First-principles data

Task: estimate the PBE result for the (10-11) Fe2Ni surface (P-3m1) (9.9 Å slab) (remark: doubtful: it includes the strain energy of another functional's geometry).
Answer: surface energy 2.07 J/m²

Q: What does PBE give for the (11-20) HgZnS2 surface (P3m1) (5.9 Å slab)?
A: The surface energy is 0.22 J/m².

Task: estimate the r2SCAN result for the (100) surface of ε-Cu3Sb (Pmmn) (6.4 Å film).
Answer: surface energy 0.73 J/m²

Task: estimate the PBEsol result for the (100) AlTaO4 surface (C2/m) (11.6 Å slab).
Answer: surface energy 1.53 J/m²

Task: estimate the PBE result for the (100) surface of ScNbO4 (Pmn21) (10.2 Å film) (remark: doubtful: it includes the strain energy of another functional's geometry).
Answer: surface energy 0.79 J/m²

Task: estimate the PET-OMat-S (machine-learned potential) result for the (110) Pb6S3SeTe2 surface (P2/m) (11.5 Å slab).
Answer: surface energy 0.29 J/m²

Q: What does PBEsol give for the (010) HfZrTiN3 surface (Imm2) (4.4 Å slab)?
A: The surface energy is 1.62 J/m².

Q: What does PBE give for the (010) Au2O3 surface (Fdd2) (12.8 Å slab) (remark: doubtful: it includes the strain energy of another functional's geometry)?
A: The surface energy is 1.23 J/m².